Computed values

Crystal	Space group	Case	Method	Remark	Result
orthorhombic RuB2	-	(100) surface, 18.5 Å slab	DFT (r2SCAN)	-	mean density of states in a window of roughly ±0.2 eV centred on E_F 0.226 states/eV per atom
Ag4Cu5	-	(001)-oriented slab, approximately 12 Å thick, {531} in cubic notation, with aluminum replacing the outermost silver	optB88-vdW	-	mean density of states in a window of roughly ±0.2 eV centred on E_F 0.347 states/eV per atom
TaPtS2Se2	Cm	2D sheet, number of layers: 2	DFT (r2SCAN)	-	mean density of states in a window of roughly ±0.2 eV centred on E_F 0.591 states/eV per atom
Mg3Ag3Zn2	Immm	-	DFT-PBEsol	-	mean density of states in a window of roughly ±0.2 eV centred on E_F 0.222 states/eV per atom
Sr3Ga4	Immm	(010) surface, 7.1 Å slab	DFT (r2SCAN)	-	mean density of states in a window of roughly ±0.2 eV centred on E_F 0.681 states/eV per atom
Sc6Sn2N	Fm-3m	-	r2SCAN+D3(BJ)-ATM	-	mean density of states in a window of roughly ±0.2 eV centred on E_F 1.040 states/eV per atom
MoIrAl	Imma	(001) surface, 11.2 Å slab	DFT (r2SCAN)	-	mean density of states in a window of roughly ±0.2 eV centred on E_F 0.500 states/eV per atom
PtNiGe2	P21/m	-	hybrid DFT (HSE06)	-	mean density of states in a window of roughly ±0.2 eV centred on E_F 0.280 states/eV per atom
Mg2Y3Sc	-	(101)-oriented slab, approximately 14 Å in thickness, {301}-oriented in the parent tetragonal frame, calcium in place of the outermost magnesium	hybrid DFT (HSE06)	-	mean density of states in a window of roughly ±0.2 eV centred on E_F 1.131 states/eV per atom
UCuBi2	P4/nmm	-	hybrid DFT (HSE06)	not the ground state	mean density of states in a window of roughly ±0.2 eV centred on E_F 0.547 states/eV per atom; spin polarisation of the electronic states near the Fermi level 59.76 %; maximum spin magnetic moment on a single atom 2.267 μB
Ni5Al	-	(010) film, about 11 Å thick ({110} on the underlying cubic axes), with Cu for the outermost Ni	DFT (r2SCAN)	-	mean density of states in a window of roughly ±0.2 eV centred on E_F 0.801 states/eV per atom; spin polarisation of the electronic states near the Fermi level -44.14 %; maximum spin magnetic moment on a single atom 0.465 μB
SrMgAu5	I-4m2	-	DFT-PBEsol	-	mean density of states in a window of roughly ±0.2 eV centred on E_F 0.369 states/eV per atom; Voigt–Reuss–Hill shear modulus 27.28 GPa; polycrystalline Young's modulus (Hill) 75.11 GPa; elastic modulus C11 139.0 GPa; elastic modulus C12 94.53 GPa; elastic modulus C13 66.70 GPa
MgHf2Ni2	P4/mbm	(100) surface, 14.4 Å film	r2SCAN+rVV10	-	mean density of states in a window of roughly ±0.2 eV centred on E_F 0.718 states/eV per atom
NiCu3	Pmmn	(001) surface, 17.2 Å slab	hybrid DFT (HSE06)	-	mean density of states in a window of roughly ±0.2 eV centred on E_F 0.283 states/eV per atom
TaRu6Ga5	Cmmm	(010) surface, 6.4 Å slab	rMS-RPBEl	-	mean density of states in a window of roughly ±0.2 eV centred on E_F 0.837 states/eV per atom
ordered Ta2W2.5Mo0.5	P4/mmm	(110) surface, 6.8 Å slab	DFT-PBEsol	-	mean density of states in a window of roughly ±0.2 eV centred on E_F 0.966 states/eV per atom